Task: estimate the rev-vdW-DF2 result for solid W(C3H6N2)(CO)5 (C3H6N2 has SMILES [C-]1=[NH+]CCN1) (molecular crystal in the P-1 structure, primitive cell of 2 formula units).
Answer: ρ 2.427 g/cm³ and frequency of the lowest optical mode at the Γ point 27 cm⁻¹

Task: estimate the r²SCAN+rVV10 result for the P21/c monoclinic phase of Hf0.5Zr0.5O2 with C dopants occupying 12.5% of cation sites (0 GPa, Hf14Zr14C4O64 quasirandom supercell, single configuration).
Answer: mass density 7.192 g/cm³ and ω_eff of the polar phonons 374 cm⁻¹

Task: estimate the r²SCAN+rVV10 result for polar o-ZrO2 co-doped on the cation sublattice with Y (12.5%) and Ta (12.5%) (0 GPa, Zr24Y4Ta4O64 quasirandom supercell, single configuration).
Answer: mass density 6.525 g/cm³ and ω_eff of the polar phonons 294 cm⁻¹

Q: What does DFT-PBEsol give for silicon atoms randomly occupying rhodium lattice sites in rhodium silicide RhSi in Pnma (6% of Rh sites, equivalent to 3.0 per 100 total lattice sites) (remark: a cell changed shape, which a film might not allow)?
A: The ρ is 7.63 g/cm³ and the (V − V_perfect)/V_perfect at equal number of lattice sites (uncertainty ≥ 0.5 pp) is 1.9 %.

Q: What does r²SCAN+rVV10 give for Si3N4 in non-crystalline form (across 5 models of 112 atoms each) (remark: a learned potential made the glass)?
A: The density is 3.08 g/cm³.

Task: estimate the r²SCAN+rVV10 result for polar orthorhombic (Pca21) HfO2 with Sn on 6.25% of the cation sites ((111) film at 0% biaxial strain, one quasi-random Hf30Sn2O64 cell).
Answer: mass density 10.372 g/cm³ and ω_eff of the polar phonons 310 cm⁻¹

Task: estimate the r²SCAN+rVV10 result for polar o-HfO2 co-doped on the cation sublattice with Al (12.5%) and Nb (12.5%) (0 GPa, Hf24Al4Nb4O64 quasirandom supercell, single configuration).
Answer: mass density 9.194 g/cm³ and ω_eff of the polar phonons 292 cm⁻¹

Q: What does rev-vdW-DF2 give for solid Hf(C17H33N2Si2)(Me) (C17H33N2Si2 has SMILES CC(C)(C)[N-][Si](C)(C)c1cc[c-]([Si](C)(C)[N-]C(C)(C)C)c1) (hypothetical molecular crystal isostructural with its zirconium counterpart, space group P21/c, 4 formula units per primitive cell)?
A: The ρ is 1.566 g/cm³ and the unit-cell length along the unique axis is 13.828 Å.

Q: What does r²SCAN+rVV10 give for the tetragonal (P42/nmc) phase of HfO2 doped with Ca on 3.12% of cation sites, with 1.56% of the O sites vacant for charge compensation (coherent with the (001) plane of the polar phase at -3% biaxial strain, in its own most stable orientation, one SQS supercell (Hf31CaO63))?
A: The mass density is 10.580 g/cm³ and the ω_eff of the polar phonons is 173 cm⁻¹.

Q: What does r²SCAN+rVV10 give for tetragonal (P42/nmc) ZrO2 with S on 6.25% of the anion sites (stress-free, Zr32O60S4 cell) (remark: the tetragonal cell is distorted, and is tetragonal only on average)?
A: The mass density is 5.833 g/cm³ and the ω_eff of the polar phonons is 252 cm⁻¹.

Q: What does r²SCAN+rVV10 give for Ca-substituted m-phase Hf0.5Zr0.5O2 (P21/c) with a Ca cation fraction of 6.25% and a compensating O-vacancy fraction of 3.12% (coherent with the (001) plane of the polar phase at 0% biaxial strain, in its own most stable orientation, one SQS supercell (Hf15Zr15Ca2O62))?
A: The mass density is 7.658 g/cm³ and the ω_eff of the polar phonons is 345 cm⁻¹.

Task: estimate the PBEsol on rescaled r²SCAN cells result for glassy Ta50N32O18 (without spin polarization) (remark: not checked against measurements; a learned potential made the glass).
Answer: mass density 13.33 g/cm³

Q: What does r²SCAN+rVV10 give for AlN in the wurtzite structure with 12.5% Mg and 12.5% Zr cation substitution in the form of all-dopant cation columns along the c direction (Al36Mg6Zr6N48 supercell, cell shape and volume relaxed to zero stress)?
A: The mass density is 3.621 g/cm³, the effective IR-active phonon frequency for E ⊥ c is 627 cm⁻¹ and the effective polar phonon frequency along c is 502 cm⁻¹.

Q: What does r²SCAN+rVV10 give for tetragonal (P42/nmc) HfO2 with Mg on 3.12% of the cation sites and compensating vacancies on 1.56% of the O sites (clamped to the polar phase's (001) plane at -2% biaxial strain, in its own lowest orientation, one quasi-random Hf31MgO63 cell)?
A: The mass density is 10.440 g/cm³.

Task: estimate the r²SCAN+rVV10 result for polar orthorhombic (Pca21) HfO2 with Si on 3.12% of the cation sites and Sn on 3.12% of the cation sites (stress-free, one quasi-random Hf30SiSnO64 cell).
Answer: mass density 10.248 g/cm³ and ω_eff of the polar phonons 297 cm⁻¹

Q: What does r²SCAN+rVV10 give for (Al, Ta)-codoped t-HfO2 (P42/nmc) with dopants on 6.25% and 6.25% of cation sites, respectively (0 GPa, Hf28Al2Ta2O64 quasirandom supercell, single configuration) (remark: the tetragonal cell is distorted, and is tetragonal only on average)?
A: The mass density is 10.059 g/cm³ and the ω_eff of the polar phonons is 278 cm⁻¹.

Q: What does r²SCAN+rVV10 give for monoclinic (P21/c) ZrO2 with Gd on 12.5% and Si on 6.25% of cation sites and compensating vacancies on 3.12% of O sites (0 GPa, Zr26Gd4Si2O62 quasirandom supercell, single configuration)?
A: The mass density is 5.881 g/cm³ and the ω_eff of the polar phonons is 331 cm⁻¹.

Task: estimate the r²SCAN+rVV10 result for the tetragonal (P42/nmc) phase of HfO2 doped with Al on 6.25% of cation sites, with 1.56% of the O sites vacant for charge compensation (coherent with the (111) plane of the polar phase at -1% biaxial strain, in its own most stable orientation, one SQS supercell (Hf30Al2O63)) (remark: the tetragonal cell is distorted, and is tetragonal only on average).
Answer: mass density 10.124 g/cm³ and ω_eff of the polar phonons 265 cm⁻¹

Q: What does r²SCAN+rVV10 give for Er-substituted polar orthorhombic HfO2 with Er on 12.5% of cation sites and 3.12% of the O sites vacant to compensate it (0 GPa, Hf28Er4O62 quasirandom supercell, single configuration)?
A: The mass density is 10.225 g/cm³ and the ω_eff of the polar phonons is 290 cm⁻¹.

Task: estimate the r²SCAN+rVV10 result for Zn and Si co-doped wurtzite Al0.75Sc0.25N (2.08% and 2.08% of cation sites, respectively) (0 GPa, Al34Sc12SiZnN48 quasirandom supercell, single configuration).
Answer: mass density 3.426 g/cm³, effective IR-active phonon frequency for E ⊥ c 623 cm⁻¹ and effective polar phonon frequency along c 520 cm⁻¹

Task: estimate the DFT-PBEsol result for vacancies created by randomly removing W atoms in tungsten silicide WSi2 in I4/mmm (37% of W sites, equivalent to 12.2 per 100 total lattice sites) (remark: many defects may have changed form on relaxing; a cell changed shape, which a film might not allow).
Answer: ρ 7.42 g/cm³ and (V − V_perfect)/V_perfect at equal number of lattice sites (uncertainty ≥ 0.5 pp) -3.4 %

Q: What does r²SCAN+rVV10 give for Zn and Ti co-doped wurtzite AlN (8.33% and 8.33% of cation sites, respectively) ((0001) growth plane, +1% biaxial strain, disorder represented by a single quasi-random Al40Zn4Ti4N48 supercell)?
A: The mass density is 3.542 g/cm³, the effective IR-active phonon frequency for E ⊥ c is 628 cm⁻¹ and the effective polar phonon frequency along c is 537 cm⁻¹.

Task: estimate the r²SCAN+rVV10 result for Mg-substituted wurtzite ZnO (58.3% cation-site substitution) (0 GPa, Mg28Zn20O48 quasirandom supercell, single configuration).
Answer: mass density 4.069 g/cm³, effective IR-active phonon frequency for E ⊥ c 474 cm⁻¹ and effective polar phonon frequency along c 425 cm⁻¹

Q: What does DFT-PBEsol give for vacancies created by randomly removing W atoms in tungsten nitride W2N in I41/amd (5% of W sites, equivalent to 3.1 per 100 total lattice sites)?
A: The ρ is 17.2 g/cm³ and the (V − V_perfect)/V_perfect at equal number of lattice sites (uncertainty ≥ 0.5 pp) is -0.9 %.